DFT-r2SCAN gives the (114) facet of ZrHf3O8 (space group I-42m) (terminated by half a layer of O over half a layer of O and 2 Hf, from the bulk band edges) an electron affinity χ of 3.29 eV.

r²SCAN+rVV10 gives the (001) facet of AuSb2F12 (space group P-1) (terminated by F over F and SbF, from the bulk band edges) an electron affinity χ of 8.01 eV.